trigonal Ge<sub>3</sub>Cl<sub>4</sub>Br<sub>2</sub> [P-3m1]
functional: rev-vdW-DF2
calculated band gap: 2.36 eV

Ti3TaTl2C2 [P3m1], at 6 GPa
functional: MS0
calculated band gap: 0.00 eV